{"formula": "MgSi2", "sg": "R-3m", "case": "Si interstitial migration, path: the easiest", "xc": "r2SCAN on a learned potential's paths", "migration energy barrier [eV]": 0.21}
{"formula": "GeO2", "case": "Cu interstitial migration, α-quartz, 1+ charge state", "xc": "RPA+ on r2SCAN's orbitals", "remark": "this method missed its lab check", "E_m along [0 0 1] [eV]": 0.20}
{"formula": "Ba2Al6O11", "sg": "Pnnm", "case": "O vacancy (v_O) diffusion, ion charge: -2, path: the easiest", "xc": "HSE06 on a learned potential's paths", "migration energy barrier [eV]": 1.42}
{"formula": "GaN", "sg": "P6_3mc", "case": "Ru interstitial migration, wurtzite, 2+ charge state", "xc": "HSE06 hybrid DFT", "remark": "At the highest saddle the closed shell isn't the lowest electronic state; If the spin changes on the way, to 2 unpaired electrons, the barrier in r2SCAN could be as low as 2.25 eV; If the spin changes on the way, to 2 unpaired electrons, the barrier in HSE06 could be as low as 2.46 eV", "migration energy for two-dimensional diffusion in the (0 0 1) plane [eV]": 2.81}
{"formula": "cubic BaNbO3", "case": "O interstitial migration, path: the easiest", "xc": "r2SCAN on a learned potential's paths", "migration energy barrier [eV]": 0.60}
{"formula": "Ba2Ti6O13", "sg": "C2/m", "case": "Ba vacancy (v_Ba) diffusion, ion charge: 2, path: the easiest", "xc": "HSE06 on a learned potential's paths", "migration energy barrier [eV]": 2.91}
{"formula": "ZnO", "case": "Cr migration by the interstitial mechanism, wurtzite, charge +3, unpaired electrons: 3", "xc": "RPA+ on HSE06's orbitals", "remark": "this method missed its lab check", "barrier height for (0 0 1) in-plane migration [eV]": 1.45}
{"formula": "SnNb2O6", "sg": "C2/c", "case": "O migration by the vacancy mechanism, charge: -2, path: the easiest", "xc": "HSE06 on a learned potential's paths", "migration energy barrier [eV]": 0.80}